According to r2SCAN+rVV10, Ta(NtBu)(NEt2)3 adsorbed on bare W(110) (0.67 intact molecules per nm²) has a largest change in C-H bond length on adsorption of 0.028 Å.